Computed values

When the gas-phase oxidative addition Rh(CH2CHCH2)(CO)2 + CH3CH2I → Rh(CH2CHCH2)(C2H5)I(CO)2 is calculated with ωB97X-D3(BJ), the Hirshfeld partial charge on the Rh atom of the first reactant is 0.16 e, the separation between the C and I atoms of the second reactant's reacting bond is 2.13 angstrom, the Mayer's bond order for the reacting carbon-iodine bond in the second-listed reactant is 1.03 and the second reactant's Hirshfeld charge on the reaction-site carbon atom is -0.08 e. When the gas-phase oxidative addition RhCp(CO) + Si2H6 → Rh(SiH3)2Cp(CO) is calculated with ωB97X-D3(BJ), the Hirshfeld partial charge on the Rh atom of the first reactant is 0.22 e, the bond length r(Si–Si) for the reacting bond of reactant 2 is 2.33 angstrom, the bond order (Mayer) of the second reactant's Si-Si bond involved in the reaction is 0.95 and the second reactant's Hirshfeld charge on the reaction-site silicon atom is 0.2 e. When the gas-phase oxidative addition Rh(EtCp) + NH3 → RhH(EtCp)(NH2) is calculated with ωB97X-D3(BJ), the Hirshfeld partial charge on the Rh atom of the first reactant is 0.23 e, the separation between the N and H atoms of the second reactant's reacting bond is 1.01 angstrom, the Mayer's bond order for the reacting nitrogen-hydrogen bond in the second-listed reactant is 1.00 and the N Hirshfeld charge (reactant 2) is -0.33 e. We ran ωB97X-D3(BJ) on the bimolecular oxidative-addition reaction between RhCl(PF3)2(g) and CH4(g) producing RhH(CH3)Cl(PF3)2(g) and found that its Hirshfeld partial charge on the Rh atom of the first reactant is 0.13 e, its separation between the C and H atoms of the second reactant's reacting bond is 1.10 angstrom, its Mayer's bond order for the reacting carbon-hydrogen bond in the second-listed reactant is 1.00 and its C Hirshfeld charge (reactant 2) is -0.17 e.